DFT (r2SCAN) gives trigonal ordered LaZnIn$_{0.5}$Ga$_{0.5}$ in #156 a product of resistivity and electron mean free path along the least favourable axis of 311 ×10⁻¹⁶ Ω m².
DFT (r2SCAN) gives hexagonal CaPd$_3$PtB in #191 a product of resistivity and electron mean free path along the least favourable axis of 22.6 ×10⁻¹⁶ Ω m².
DFT (r2SCAN) predicts that Ca5Au2Ga in I4/mcm has a product of resistivity and electron mean free path along the least favourable axis of 31.6 ×10⁻¹⁶ Ω m².
DFT (r2SCAN) gives tetragonal Ba$_2$Ag$_3$Ga$_4$Al in #115 a product of resistivity and electron mean free path along the least favourable axis of 35.3 ×10⁻¹⁶ Ω m².
DFT (r2SCAN) predicts that monoclinic La$_3$CoC$_4$ in #12 has a product of resistivity and electron mean free path along the least favourable axis of 83.8 ×10⁻¹⁶ Ω m².
r2SCAN+rVV10 predicts that monoclinic La$_3$SnO in #12 has a product of resistivity and electron mean free path along the least favourable axis of 80.3 ×10⁻¹⁶ Ω m².
r2SCAN+U gives monoclinic CaY$_3$Mn$_4$O$_{12}$ in #6 a product of resistivity and electron mean free path along the least favourable axis of 167 ×10⁻¹⁶ Ω m² and a charge-current spin polarization P$_j$ of 100 %.
DFT (r2SCAN) gives tetragonal Hf$_2$PdSi$_2$ in #127 a product of resistivity and electron mean free path along the least favourable axis of 35.3 ×10⁻¹⁶ Ω m².
DFT (r2SCAN) gives HfTi5Mn4 in P4/mmm a product of resistivity and electron mean free path along the least favourable axis of 31.8 ×10⁻¹⁶ Ω m² and a charge-current spin polarization P$_j$ of -23 %.
DFT (r2SCAN) predicts that Y2Au3Ga4Al in P-4m2 has a product of resistivity and electron mean free path along the least favourable axis of 20.1 ×10⁻¹⁶ Ω m².
DFT (r2SCAN) predicts that tetragonal La$_5$Rh$_4$Si$_{10}$ in #127 has a product of resistivity and electron mean free path along the least favourable axis of 39.6 ×10⁻¹⁶ Ω m².
DFT (r2SCAN) predicts that orthorhombic CaPdSn$_6$ in #38 has a product of resistivity and electron mean free path along the least favourable axis of 22.6 ×10⁻¹⁶ Ω m².